DFT results

Q: What does PET-OMAD-S (machine-learned potential) give for tetragonal PdCuIn4 (I422, tetragonal)?
A: The shear modulus (Hill average) is 19.15 GPa, the Young's modulus (Hill average) is 53.18 GPa, the elastic constant C11 is 108.2 GPa, the elastic constant C12 is 65.99 GPa, the elastic constant C13 is 67.15 GPa and the elastic constant C33 is 101.5 GPa.

Q: What does PBEsol give for trigonal Pt2AgSe3 (P-3m1, trigonal)?
A: The shear modulus (Hill average) is 23.17 GPa, the Young's modulus (Hill average) is 62.51 GPa, the elastic constant C11 is 119.5 GPa, the elastic constant C12 is 52.11 GPa, the elastic constant C13 is 53.25 GPa and the elastic constant C33 is 78.14 GPa.

Q: What does PBEsol give for Hf2ZrSnO8 (P-42m)?
A: The shear modulus (Hill average) is 58.06 GPa, the Young's modulus (Hill average) is 160.8 GPa, the energy of mixing from Zr3SnO8 and Hf3SnO8 in the P-43m structure is -0.169 meV/atom, the Poisson's ratio (Hill average) is 0.385, the longitudinal speed of sound in a polycrystal is 5.958 km/s and the transverse speed of sound in a polycrystal is 2.578 km/s.

Q: What does PBEsol give for triclinic AgInTe4 (P-1, triclinic)?
A: The shear modulus (Hill average) is 17.88 GPa, the Young's modulus (Hill average) is 47.70 GPa, the Poisson's ratio (Hill average) is 0.334, the longitudinal speed of sound in a polycrystal is 3.132 km/s, the transverse speed of sound in a polycrystal is 1.562 km/s and the elastic Debye temperature is 172.5 K.

Q: What does MACE-MPA-0 (machine-learned potential) give for rhombohedral YInSe2 (R3m, rhombohedral)?
A: The shear modulus (Hill average) is 16.17 GPa, the Young's modulus (Hill average) is 41.04 GPa, the elastic constant C11 is 60.94 GPa, the elastic constant C12 is 17.56 GPa, the elastic constant C13 is 14.91 GPa and the elastic constant C33 is 51.09 GPa.

Task: estimate the MACE-MPA-0 (machine-learned potential) result for tetragonal Y3ScIn4 (P4/mmm, tetragonal).
Answer: shear modulus (Hill average) 18.07 GPa, Young's modulus (Hill average) 49.37 GPa, elastic constant C11 69.56 GPa, elastic constant C12 54.10 GPa, elastic constant C13 59.02 GPa and elastic constant C33 69.91 GPa

Q: What does PET-MAD-S 1.6+D3(BJ) (machine-learned potential) give for tetragonal RaSr2F6 (I4/mmm, tetragonal)?
A: The shear modulus (Hill average) is 28.62 GPa, the Young's modulus (Hill average) is 73.94 GPa, the elastic constant C11 is 96.12 GPa, the elastic constant C12 is 42.89 GPa, the elastic constant C13 is 40.96 GPa and the elastic constant C33 is 91.21 GPa.

Q: What does PBEsol give for tetragonal CaZnCl4 (I41/a, tetragonal)?
A: The shear modulus (Hill average) is 15.67 GPa, the Young's modulus (Hill average) is 41.80 GPa, the elastic constant C11 is 73.27 GPa, the elastic constant C12 is 33.00 GPa, the elastic constant C13 is 28.40 GPa and the elastic constant C33 is 56.44 GPa.

Q: What does PET-OMat-S (machine-learned potential) give for tetragonal LaYGa2 (P4/mmm, tetragonal)?
A: The shear modulus (Hill average) is 24.87 GPa, the Young's modulus (Hill average) is 65.31 GPa, the elastic constant C11 is 69.37 GPa, the elastic constant C12 is 53.59 GPa, the elastic constant C13 is 50.13 GPa and the elastic constant C33 is 77.85 GPa.

Task: estimate the SevenNet-l3i5 (machine-learned potential) result for monoclinic CuAgSi4P6 (Cm, monoclinic).
Answer: shear modulus (Hill average) 31.54 GPa, Young's modulus (Hill average) 83.50 GPa, highest zone-centre vibration of the computed cell 435.6 cm⁻¹, energy of mixing from CuSi2P3 and AgSi2P3 in the Imm2 structure 3.841 meV/atom, Poisson's ratio (Hill average) 0.324 and longitudinal speed of sound in a polycrystal 5.881 km/s

Q: What does PET-MAD-S 1.6 (machine-learned potential) give for rhombohedral BeZn4S5 (R3m, rhombohedral)?
A: The shear modulus (Hill average) is 37.77 GPa, the Young's modulus (Hill average) is 97.62 GPa, the elastic constant C11 is 134.7 GPa, the elastic constant C12 is 52.84 GPa, the elastic constant C13 is 43.81 GPa and the elastic constant C33 is 155.4 GPa.

Task: estimate the GFN1-xTB (tight binding) result for orthorhombic HfZrTi6N8 (Fmmm, orthorhombic).
Answer: shear modulus (Hill average) 115.9 GPa, Young's modulus (Hill average) 297.1 GPa, highest zone-centre vibration of the computed cell 542.8 cm⁻¹, energy of mixing from HfTi3N4 and ZrTi3N4 in the Pmmm structure 4.451 meV/atom, Poisson's ratio (Hill average) 0.281 and longitudinal speed of sound in a polycrystal 7.176 km/s

Task: estimate the PBEsol result for Cs4RuO4 (I4/m) (remark: not the ground state).
Answer: shear modulus (Hill average) 9.14 GPa, Young's modulus (Hill average) 24.30 GPa, elastic constant C11 40.77 GPa, elastic constant C12 13.70 GPa, elastic constant C13 15.03 GPa and elastic constant C33 43.97 GPa

Q: What does SevenNet-0 (machine-learned potential) give for HfTiNi2Si2 (Pmn21)?
A: The shear modulus (Hill average) is 49.39 GPa, the Young's modulus (Hill average) is 135.7 GPa, the Poisson's ratio (Hill average) is 0.374, the longitudinal speed of sound in a polycrystal is 5.565 km/s, the transverse speed of sound in a polycrystal is 2.496 km/s and the elastic Debye temperature is 348.1 K.

Task: estimate the PET-MAD-S 1.6 (machine-learned potential) result for orthorhombic Y3GeC (Cmcm, orthorhombic).
Answer: shear modulus (Hill average) 41.93 GPa, Young's modulus (Hill average) 104.9 GPa, Poisson's ratio (Hill average) 0.251, longitudinal speed of sound in a polycrystal 4.917 km/s, transverse speed of sound in a polycrystal 2.833 km/s and elastic Debye temperature 332.6 K

Task: estimate the PET-OMat-S (machine-learned potential) result for tetragonal yttrium platinum borocarbide (I4/mmm, tetragonal).
Answer: shear modulus (Hill average) 83.02 GPa, Young's modulus (Hill average) 219.4 GPa, elastic constant C11 293.1 GPa, elastic constant C12 167.3 GPa, elastic constant C13 141.6 GPa and elastic constant C33 357.0 GPa

Task: estimate the PET-OMat-S (machine-learned potential) result for trigonal Au6GeBi2 (P-3m1, trigonal) (remark: doubtful: it relaxed to a cell whose proportions differ from the given one's by over 8%).
Answer: shear modulus (Hill average) 7.76 GPa, Young's modulus (Hill average) 22.69 GPa, elastic constant C11 124.7 GPa, elastic constant C12 93.58 GPa, elastic constant C13 86.07 GPa and elastic constant C33 103.4 GPa

Q: What does PBEsol give for monoclinic MgBeSi2As2P2 (C2, monoclinic)?
A: The shear modulus (Hill average) is 41.71 GPa, the Young's modulus (Hill average) is 106.3 GPa, the highest zone-centre vibration of the computed cell is 501.0 cm⁻¹, the energy of mixing from MgBeSi2As4 and MgBeSi2P4 in the I-4 structure is 5.148 meV/atom, the Poisson's ratio (Hill average) is 0.274 and the longitudinal speed of sound in a polycrystal is 6.516 km/s.

Q: What does MACE-MPA-0 (machine-learned potential) give for monoclinic MgHgPb2S2Se2 (P2/m, monoclinic)?
A: The shear modulus (Hill average) is 20.01 GPa, the Young's modulus (Hill average) is 52.10 GPa, the highest zone-centre vibration of the computed cell is 204.3 cm⁻¹, the Poisson's ratio (Hill average) is 0.302, the longitudinal speed of sound in a polycrystal is 3.160 km/s and the transverse speed of sound in a polycrystal is 1.684 km/s.

Task: estimate the MACE-MPA-0 (machine-learned potential) result for orthorhombic CoNi2 (Immm, orthorhombic).
Answer: shear modulus (Hill average) 111.0 GPa, Young's modulus (Hill average) 285.3 GPa, Poisson's ratio (Hill average) 0.284, longitudinal speed of sound in a polycrystal 6.433 km/s, transverse speed of sound in a polycrystal 3.530 km/s and elastic Debye temperature 527.6 K

Q: What does PET-OMAD-S (machine-learned potential) give for trigonal Ta4W5 (P-3m1, trigonal)?
A: The shear modulus (Hill average) is 77.02 GPa, the Young's modulus (Hill average) is 208.5 GPa, the elastic constant C11 is 339.9 GPa, the elastic constant C12 is 187.9 GPa, the elastic constant C13 is 185.5 GPa and the elastic constant C33 is 339.7 GPa.

Q: What does PET-MAD-S 1.6 (machine-learned potential) give for tetragonal CaRh2Al2 (P4/nmm, tetragonal)?
A: The shear modulus (Hill average) is 34.93 GPa, the Young's modulus (Hill average) is 93.92 GPa, the elastic constant C11 is 153.7 GPa, the elastic constant C12 is 65.21 GPa, the elastic constant C13 is 80.78 GPa and the elastic constant C33 is 143.7 GPa.

Task: estimate the PET-OMAD-S (machine-learned potential) result for trigonal SrMgAu2Zn2 (P-3m1, trigonal).
Answer: shear modulus (Hill average) 27.05 GPa, Young's modulus (Hill average) 70.96 GPa, elastic constant C11 127.9 GPa, elastic constant C12 68.46 GPa, elastic constant C13 33.10 GPa and elastic constant C33 75.68 GPa

Q: What does Stillinger-Weber (force field) give for CdHg3S2Te2 (Amm2)?
A: The shear modulus (Hill average) is 18.72 GPa, the Young's modulus (Hill average) is 49.97 GPa, the Poisson's ratio (Hill average) is 0.335, the longitudinal speed of sound in a polycrystal is 3.198 km/s, the transverse speed of sound in a polycrystal is 1.593 km/s and the elastic Debye temperature is 173.0 K.

Q: What does PET-OMat-S (machine-learned potential) give for orthorhombic Pd6Au4MgAl (Amm2, orthorhombic)?
A: The shear modulus (Hill average) is 31.96 GPa, the Young's modulus (Hill average) is 88.95 GPa, the highest zone-centre vibration of the computed cell is 275.8 cm⁻¹, the energy of mixing from Pd3Au2Al and Pd3Au2Mg in the Cmmm structure is -4.881 meV/atom, the Poisson's ratio (Hill average) is 0.392 and the longitudinal speed of sound in a polycrystal is 3.764 km/s.

Task: estimate the PET-MAD-S 1.6 (machine-learned potential) result for hexagonal Ti6PtTe2 (P-62m, hexagonal).
Answer: shear modulus (Hill average) 53.08 GPa, Young's modulus (Hill average) 140.0 GPa, elastic constant C11 205.2 GPa, elastic constant C12 98.35 GPa, elastic constant C13 98.17 GPa and elastic constant C33 166.1 GPa

Q: What does EAM (force field) give for TiCo2Pt (P4/mmm)?
A: The shear modulus (Hill average) is 61.79 GPa, the Young's modulus (Hill average) is 167.6 GPa, the elastic constant C11 is 257.1 GPa, the elastic constant C12 is 165.2 GPa, the elastic constant C13 is 174.9 GPa and the elastic constant C33 is 211.0 GPa.

Task: estimate the SevenNet-0 (machine-learned potential) result for orthorhombic Ba3CaCo2Na2N2 (Fmmm, orthorhombic).
Answer: shear modulus (Hill average) 15.24 GPa, Young's modulus (Hill average) 40.16 GPa, highest zone-centre vibration of the computed cell 779.3 cm⁻¹, Poisson's ratio (Hill average) 0.317, longitudinal speed of sound in a polycrystal 3.635 km/s and transverse speed of sound in a polycrystal 1.880 km/s

Q: What does MACE-MPA-0 (machine-learned potential) give for tetragonal MoGaO4 (I41md, tetragonal)?
A: The shear modulus (Hill average) is 78.71 GPa, the Young's modulus (Hill average) is 206.6 GPa, the elastic constant C11 is 329.6 GPa, the elastic constant C12 is 60.22 GPa, the elastic constant C13 is 140.8 GPa and the elastic constant C33 is 318.3 GPa.

Q: What does PET-OMat-S (machine-learned potential) give for orthorhombic LaRhSi2 (Cmcm, orthorhombic)?
A: The shear modulus (Hill average) is 39.03 GPa, the Young's modulus (Hill average) is 104.4 GPa, the Poisson's ratio (Hill average) is 0.338, the longitudinal speed of sound in a polycrystal is 5.006 km/s, the transverse speed of sound in a polycrystal is 2.476 km/s and the elastic Debye temperature is 307.8 K.

Task: estimate the PET-OMAD-S (machine-learned potential) result for monoclinic Ca2Y4HfTiP8 (C2/m, monoclinic).
Answer: shear modulus (Hill average) 58.25 GPa, Young's modulus (Hill average) 142.5 GPa, highest zone-centre vibration of the computed cell 342.9 cm⁻¹, energy of mixing from CaY2HfP4 and CaY2TiP4 in the P2/m structure 1.894 meV/atom, Poisson's ratio (Hill average) 0.223 and longitudinal speed of sound in a polycrystal 5.976 km/s

Q: What does MACE-MPA-0 (machine-learned potential) give for tetragonal Mg2HgZnS4 (I-42m, tetragonal)?
A: The shear modulus (Hill average) is 21.00 GPa, the Young's modulus (Hill average) is 56.20 GPa, the elastic constant C11 is 73.99 GPa, the elastic constant C12 is 51.27 GPa, the elastic constant C13 is 49.50 GPa and the elastic constant C33 is 72.06 GPa.